Zr3HfSe8 (P-3m1, No. 164), biaxial ε_∥ = +0.5%, (0001) plane
functional: GFN1-xTB (tight binding)
remark: doubtful: it relaxed to a cell whose proportions differ from the given one's by over 8%
mean atomic volume: 24.9 A^3/atom

W3Nb (P2/m, No. 10)
functional: DFT-PBE
lowest zone-center optical phonon frequency (negative if imaginary): 144.5 cm^-1

MgSrBaTeO6 (F-43m, No. 216)
functional: HSE06@PBE
calculated bandgap energy: 3.63 eV

Ga2Cd3O6 (R3m, No. 160), uniaxial [11-20] strain of -3%
functional: DFT-PBEsol
energy relative to the unstrained structure: 1.496 meV per atom
uniaxial stress (tension positive): -1.287 GPa

CoNiTe2 (P-3m1), +2% uniaxial strain along [0001]
functional: DFT-PBE
average strain perpendicular to the loading direction: -0.589 %

ZnCd2MgSe4 (I-4, No. 82)
functional: WC
effective mass of electrons: 0.10 m_e

cubic barium metatitanate (Pm-3m, No. 221), uniaxial [111] strain of -1.2%
functional: DFT-PBEsol
a: 3.961 Å
mass density: 6.231 g/cm³
average nearest-neighbor distance ⟨d_NN⟩: 2.142 Å
shortest Ti–X distance (X in the first shell): 1.981 Å
distance from titanium to the furthest atom in its first coordination sphere: 1.981 Å
average strain perpendicular to the loading direction: 0.267 %
experiment: unstrained BaTiO3 (E2_1 (perovskite type), Pm-3m): a = 3.98 Å (listed as cubic, diffraction); unstrained BaTiO3 (cubic perovskite, Pm-3m): density 6 g/cm³ (approximate)

Sn4Ni3Au (C2/m, No. 12)
functional: DFT-PBE
electronic DOS in a window of about ±0.2 eV centered on the Fermi energy: 0.511 states/eV per atom

half-Heusler YNiBi (F-43m)
functional: MACE-MPA-0 (machine-learned potential)
longitudinal sound velocity v_l (polycrystalline): 4.394 km s⁻¹
transverse wave speed c_T in a polycrystalline solid: 2.446 km s⁻¹
Debye temperature from elastic constants: 285.5 K

NbTaK2O6 (P4/mmm, No. 123), [100] axis strained by +4.5%, remaining dimensions unchanged
functional: DFT (LDA)
remark: without LO-TO splitting
highest Γ-point phonon frequency: 839 cm^-1

Al3In2As5 (C2, No. 5), biaxial ε_∥ = -2%, (001) plane
functional: SevenNet-l3i5+D3(BJ) (machine-learned potential)
energy relative to the unstrained structure: 5.980 meV per atom
mean in-plane stress σ_∥ (positive = tensile): -1.898 GPa

molybdenum(IV) selenide (MoSe2), 2D sheet, with the lattice vectors of MoS2
functional: HSE06@PBE
E_vac − E_VBM: 5.26 eV